First-principles data

C16H12AgClN2O4S (P-1, triclinic); r2SCAN with spin–orbit coupling; SOC-induced valence-band spin splitting: 0.00 meV; valence-band spin-splitting coefficient α: 0.00 eV Å; conduction-band spin splitting Δc: 0.00 meV; conduction-band spin-splitting coefficient α: 0.00 eV Å
C7H3N4I (P2_1, monoclinic); r2SCAN with spin–orbit coupling; SOC-induced valence-band spin splitting: 11 meV; valence-band spin-splitting coefficient α: 0.14 eV Å; conduction-band spin splitting Δc: 6 meV
Bi3Sr6P (P2_1/c, monoclinic); r2SCAN with spin–orbit coupling; SOC-induced valence-band spin splitting: 0.00 meV; valence-band spin-splitting coefficient α: 0.00 eV Å; conduction-band spin splitting Δc: 0.00 meV; conduction-band spin-splitting coefficient α: 0.00 eV Å
lanthanum gallium oxide (Imma, orthorhombic); r2SCAN with spin–orbit coupling; SOC-induced valence-band spin splitting: 0.00 meV; valence-band spin-splitting coefficient α: 0.00 eV Å; conduction-band spin splitting Δc: 0.00 meV; conduction-band spin-splitting coefficient α: 0.00 eV Å
YBrF2 (R-3m, rhombohedral); r2SCAN with spin–orbit coupling; SOC-induced valence-band spin splitting: 0.00 meV; valence-band spin-splitting coefficient α: 0.00 eV Å; conduction-band spin splitting Δc: 0.00 meV; conduction-band spin-splitting coefficient α: 0.00 eV Å
ordered CuBr0.5Cl0.5 (I-42d, tetragonal); r2SCAN with spin–orbit coupling; SOC-induced valence-band spin splitting: 0.00 meV; conduction-band spin splitting Δc: 0.00 meV
CuK2Cs3P2 (R-3m, rhombohedral); r2SCAN with spin–orbit coupling; SOC-induced valence-band spin splitting: 0.00 meV; valence-band spin-splitting coefficient α: 0.00 eV Å; conduction-band spin splitting Δc: 0.00 meV; conduction-band spin-splitting coefficient α: 0.00 eV Å
AgNaCsCl3 (P2_1/m, monoclinic); r2SCAN with spin–orbit coupling; SOC-induced valence-band spin splitting: 0.00 meV; valence-band spin-splitting coefficient α: 0.00 eV Å; conduction-band spin splitting Δc: 0.00 meV; conduction-band spin-splitting coefficient α: 0.00 eV Å
SbAsSe3 (Pnma, orthorhombic); r2SCAN with spin–orbit coupling; SOC-induced valence-band spin splitting: 0.00 meV; valence-band spin-splitting coefficient α: 0.00 eV Å; conduction-band spin splitting Δc: 0.00 meV; conduction-band spin-splitting coefficient α: 0.00 eV Å
Pd3CaBa2O6 (Fmmm, orthorhombic); r2SCAN with spin–orbit coupling; SOC-induced valence-band spin splitting: 0.00 meV; valence-band spin-splitting coefficient α: 0.00 eV Å; conduction-band spin splitting Δc: 0.00 meV; conduction-band spin-splitting coefficient α: 0.00 eV Å
Cd2Li2CsF7 (Imm2, orthorhombic); r2SCAN with spin–orbit coupling; SOC-induced valence-band spin splitting: 0.00 meV; conduction-band spin splitting Δc: 0.00 meV
Na4PdP2O8 (C2/m, monoclinic); r2SCAN with spin–orbit coupling; SOC-induced valence-band spin splitting: 0.00 meV; valence-band spin-splitting coefficient α: 0.00 eV Å; conduction-band spin splitting Δc: 0.00 meV; conduction-band spin-splitting coefficient α: 0.00 eV Å